DFT results

Compound  Space group  Case  Method  Result
F3 V1  R-3c  Hf incorporated on the vanadium sublattice (Hf_V), Hf doping level: 25%  DFT (PBE)  a-axis lattice constant 5.548 angstrom; length of lattice vector c 13.82 angstrom; average distance from the dopant site to its 6 nearest neighbors 2.019 angstrom; atomic volume change ΔΩ/Ω0 13.23 %
Al1 C1 Ga1 O1  P3m1  Zn incorporated on the Al sublattice (Zn_Al), 1-in-9 replacement  DFT (PBEsol)  a-axis lattice constant 3.270 angstrom; length of lattice vector c 5.066 angstrom; average distance from the dopant site to its 4 nearest neighbors 2.196 angstrom; atomic volume change ΔΩ/Ω0 -0.016 %